1. InGaZnO4 in a low-density amorphous state at 5.24 g/cm³, O atom (bonded to 1 In, 1 Ga and 1 Zn; 3.03 Å from the defect) at an O vacancy (charge 0; the missing O was bonded to 1 Ga and 2 Zn; nearest metals Zn at 1.4 Å, Zn at 1.6 Å, Ga at 1.6 Å, Zn at 3.5 Å and Ga at 3.6 Å): r²SCAN (remark: such values missed their lab check; a learned potential made the glass) ¹⁷O quadrupolar coupling constant C_Q 5.13 MHz, ηQ 0.09